We ran DFT-PBEsol on Ag$_2$PdAl [F$\bar{4}$3m] (remark: doubtful) and found that its density of states within about 0.2 eV of the Fermi energy is 0.316 states/eV per atom, its mean carrier speed at the Fermi energy is 11.53 10⁵ m/s, its direction-averaged Drude plasma frequency is 8.584 eV and its direction-averaged ρλ is 7.858 10⁻¹⁶ Ω m². We ran PBE+SOC on a free-standing 2D crystal of ordered GeS$_{0.5}$Se$_{0.5}$ (isotropic in-plane strain of +2%) and found that its VBM depth below vacuum is 5.00 eV. When Cd$_3$S$_2$Se [C2] (at the lattice parameters of Hg$_3$S$_2$Se) is calculated with PBE+D3(BJ), the nearest-neighbor distance averaged over all atoms is 2.613 Å and the mean distance d$_{avg}$ of the 2 nearest atoms from the Cd site is 2.614 Å. We ran r²SCAN+D3(BJ) on cubic antimony(III) oxide (-0.5% isotropic strain within the (001) plane) and found that its E(ε) − E(0) is 0.250 meV atom⁻¹ and its mean in-plane stress σ$_∥$ (positive = tensile) is -0.268 GPa.